First-principles data

## Cs3SbO (space group P-4m2, no. 115), (112) surface
DFT (r2SCAN) results
remark: perhaps lowered by a distortion
γ_surf: 0.19 J/m²

## Be49C17N10 (space group F-43m, no. 216), (111) surface
DFT (r2SCAN) results
γ_surf: 1.32 J/m²

## Ta2HfN4 (space group Cmcm, no. 63), (130) surface
DFT (r2SCAN) results
γ_surf: 1.65 J/m²

## AlRbAs2S5 (space group P1, no. 1), (01-1) surface
DFT (r2SCAN) results
remark: perhaps lowered by a distortion
γ_surf: 0.42 J/m²

## Na2AgSb (space group Cmcm), (110) surface
r2SCAN+rVV10 results
γ_surf: 0.46 J/m²

## Hf2Sr5N6 (space group C2/m, no. 12), (11-1) surface
DFT (r2SCAN) results
remark: perhaps lowered by a distortion
γ_surf: 0.50 J/m²

## Al3W2Si (space group C222_1, no. 20), (130) surface
DFT (r2SCAN) results
γ_surf: 2.10 J/m²

## MnBi5GdGe5Te15 (space group Cm, no. 8), (010) surface
r2SCAN+rVV10 results
γ_surf: 0.51 J/m²

## Al7GaLa7PbO24 (space group P1, no. 1), (011) surface
DFT (r2SCAN) results
γ_surf: 1.55 J/m²

## AlSi10C12P (space group P3, no. 143), (0001) surface
DFT (r2SCAN) results
remark: may be polar
γ_surf: 3.43 J/m²

## OsW5NbTa2 (space group C2/m, no. 12), (201) surface
DFT (r2SCAN) results
γ_surf: 3.53 J/m²

## Ta3Hf5N12 (space group I2_13, no. 199), (110) surface
DFT (r2SCAN) results
γ_surf: 1.34 J/m²

## AlMnNaO4 (space group Pmmn, no. 59), (010) surface, another cut
DFT (r2SCAN) results
remark: may be polar
γ_surf: 1.65 J/m²

## Ca3(PO4)2 (space group P21/c), (001) surface
DFT (r2SCAN) results
γ_surf: 0.73 J/m²

## AlF4 (space group I4_1/amd, no. 141), (112) surface
DFT (r2SCAN) results
γ_surf: 0.94 J/m²

## Cu4Ba3Si2 (space group Cmmm, no. 65), (131) surface
DFT (r2SCAN) results
γ_surf: 0.57 J/m²